According to SevenNet-l3i5 (machine-learned potential), PtCoFe₂La₂B₄ in C222 has a formation enthalpy of -0.45 eV/atom.
According to HISS, SnPt₂Sc in P6₃/mmc has a density of states within about 0.4 eV of the Fermi energy of 0.285 states/eV per atom.